Formula, Symmetry, System, Theory, Remark, Total magnetic moment per atom [μB per atom]
Ni9Fe2Mn, Cmmm, -1.5% biaxial strain in the (100) plane, GGA-PBEsol, -, 1.19
NiRuFe2, R-3m, -, vdW-DF-cx, -, 1.17
CrZrN2, P4/mmm, -, r²SCAN, -, 0.79
MnCd2SeTe2, Imm2, -2% biaxial strain in the (001) plane, HSE, -, 0.83
VLiF3, R-3, -4.5% biaxial strain in the (0001) plane, GGA-PBEsol, -, 0.00
NiMn3N, P-4m2, -, GGA-PBEsol, -, 0.00
PdNi3Mn4, Im-3m, +1% biaxial strain in the (111) plane, LDA, -, 0.00
W2CuLi2O8, P-1, -, r²SCAN, -, 0.08
VInP2Cl2, Pm, -, PBE+D3(BJ), -, 0.33
AlFe, Pm-3m, -, r²SCAN, -, 0.39
FeV2Li3O6, P-1, -, r²SCAN, -, 0.00
HfFe2BaO6, P4/mmm, -, HSEsol, -, 1.00
TbTe, I4/mmm, -, GGA-PBE, not the ground state, 0.00
VMoS4, P-6m2, -1% uniaxial strain along [1-100], rev-vdW-DF2, -, 0.11
WNiSr2O6, P4/mcc, -, GGA-PBEsol, not the ground state, 0.13
CoMnTe2, Pmma, -1% biaxial strain in the (001) plane, GGA-PBEsol, -, 0.58